Computed values

Calculations on TaRu3Ge2 (P4/mmm) with DFT (PBEsol) yield a minimum optical phonon frequency ω_min at the Γ point (imaginary modes negative) of 86.84 cm^-1.
Calculations on Cr5Fe3 (Cmmm) with MEAM (force field) yield a minimum optical phonon frequency ω_min at the Γ point (imaginary modes negative) of 61.57 cm^-1.